Calculated properties

Al<sub>2</sub>Ga (P-3m1), +3% [0001] uniaxial strain
functional: PBEsol+SOC
density of states N(E) averaged over approximately E<sub>F</sub> ± 0.2 eV: 0.387 states/eV per atom
Fermi-surface average of v<sub>F</sub>: 14.28 10⁵ m/s

PtRbCsCl<sub>6</sub> (F-43m)
functional: r2SCAN meta-GGA
atomic volume: 29.1 Å3/atom